When the amorphous phase of InGaZnO₄ (3 K/ps quench) (defect-free quenched configuration #2) is calculated with r2SCAN ΔSCF (remark: such values missed their lab check; a learned potential made the glass), the shift in mean XPS binding energy difference (O 1s − In 3d), referenced to crystalline In₂O₃ is 0.17 eV, the average O 1s − Ga 2p core-level binding energy difference minus that of crystalline β-Ga₂O₃ is -0.30 eV and the shift in mean XPS binding energy difference (O 1s − Zn 2p), referenced to crystalline ZnO is -0.43 eV.